crystal	space group	case	theory	remark	result
Ru5Sc6Sn	C2/m, no. 12	W substituting for Sc (9-fold site), 1 in 12	r2SCAN	-	substitution energy 1.37 eV
C5Ti6	C2/m, no. 12	(110) surface, 8.7 Å film	PBEsol	-	density of states within about 0.2 eV of the Fermi level 0.420 states/eV per atom
AuBaSbTe3	P2_1/m, no. 11	(010) surface, 11.1 Å film	r2SCAN	-	mean distance to the nearest neighbour 2.866 Å; distance between the film's outermost nuclei 9.949 Å; shortest distance between two atoms 2.664 Å
Ba4Au3	R-3m	-	r²SCAN+rVV10	-	volume 35.2 Å³/atom
BiIn3Se6	P2_1/m, no. 11	(010) surface, 6.2 Å film	HSE12	-	ionization potential 5.97 eV
Ca2Ge2Pt	C2/m, no. 12	neutral Pt on the Ge site (9-fold site), 30-atom cell	r2SCAN	-	density of states within about 0.4 eV of the Fermi level 0.399 states/eV per atom
Fe8GaSc3	Cm, no. 8	Pt substituting for Fe (site 1 of 4), 1 in 24	r2SCAN	-	substitution energy -1.82 eV
SrN6	Fddd	(010) surface, 14.4 Å film	HSE06	-	ionization potential 6.35 eV
MnO4Ti	Cccm, no. 66	neutral interstitial H, 36-atom cell, from the pure elements	r²SCAN+rVV10	doubtful: it includes the strain energy of another functional's geometry	formation energy 1.84 eV
TaW2B4	Immm	(100) surface, 7.7 Å film	PBEsol	-	surface energy 3.48 J/m2
SeSn3Te2	P-3m1, no. 164	(11-20) surface, 8.7 Å film	N12-SX	-	theoretical smallest direct gap 1.198 eV
CaGa3Rh	I4mm, no. 107	-	HSE06	-	density of states within about 0.4 eV of the Fermi level 0.396 states/eV per atom
InGa5S6	P3m1	Al substituting for In, 1 in 4	HSE06+D3(BJ)	-	theoretical widest gap near the Fermi level 2.143 eV; theoretical gap between filled and empty levels 2.143 eV
B15Ga3O2P16	P3, no. 143	far pair	r2SCAN	-	density of states within about 0.4 eV of the Fermi level 0.094 states/eV per atom
CdO6Zn5	Cm, no. 8	-	HSE06	-	theoretical widest gap near the Fermi level 1.978 eV; theoretical gap between filled and empty levels 1.978 eV
Ca2MgAsSb	Cmc21	-	MS0	-	electron effective mass 0.33 m_e
Ti3SnO8	P2	-	r2SCAN	-	volume 10.7 Å³/atom
Sr2AgGa4Ge3	C222	-	BEEF-vdW	-	density of states within about 0.4 eV of the Fermi level 0.315 states/eV per atom
ferrous pyrophosphate	P2_1/c, no. 14	neutral vacancy on the O sublattice (site 1 of 4), 44-atom cell	PBEsol+DMFT	-	largest lasting moment of a d shell in the paramagnet 3.882 μB; largest instantaneous moment of a d shell 3.897 μB
Y3Au2Zn	-	(110) film, about 13 Å thick, with Cu for the outermost Au	r2SCAN	-	density of states within about 0.2 eV of the Fermi level 0.718 states/eV per atom
Ti5NbIr6	Immm	-	PBEsol	-	formation energy -0.84 eV/atom
Al3CoRu2	I4/mmm, no. 139	Fe substituting for Co, 25% Fe	HSE12s	doubtful	density of states within about 0.4 eV of the Fermi level 0.254 states/eV per atom
cesium auride oxide	P6_3/mmc, no. 194	(10-10) surface, 13.4 Å film	HSE06	-	electron affinity 1.12 eV
Al6NAsSb4	C2	-	SevenNet-l3i5+D3(BJ) (machine-learned potential)	-	shear modulus (Hill average) 21.87 GPa; Young's modulus (Hill average) 58.93 GPa; Poisson's ratio (Hill average) 0.347
AuCa2Pt	Amm2, no. 38	(010) surface, 5.8 Å film	MVS	-	theoretical band gap 0.00 eV
thortveitite-type manganese pyroarsenate	-	-	HLE17	not the ground state	largest spin moment on one atom 4.674 μB
CaCu2O3	Pmmn, no. 59	Zr substituting for Ca, 1 in 8	PBEsol	-	density of states within about 0.4 eV of the Fermi level 0.312 states/eV per atom
Fe3CoP4	Pm	-	r2SCAN	doubtful: the average over energy may be far from the value at the Fermi level itself, and can even change the other way	spin polarisation near the Fermi level -10.83 %
AuCa2Pd	Fm-3m, no. 225	(110) surface, 7.5 Å film	HISS+SOC	-	theoretical band gap 0.00 eV
Ti2Ta3NbMo10	Pmmm	-	MACE-MPA-0 (machine-learned potential)	-	shear modulus (Hill average) 77.41 GPa; Young's modulus (Hill average) 210.3 GPa; highest zone-centre vibration of the computed cell 249.6 cm⁻¹; energy of mixing from TiTa2Mo5 and TiNb2Mo5 in the I4/mmm structure 0.528 meV/atom; Poisson's ratio (Hill average) 0.358; longitudinal speed of sound in a polycrystal 5.720 km/s
AlSiSrZn2	I4mm, no. 107	(100) surface, 8.5 Å film	PBEsol	-	work function 3.62 eV
Pt5Ti	Cmmm, no. 65	-	PBEsol	-	bulk modulus 270 GPa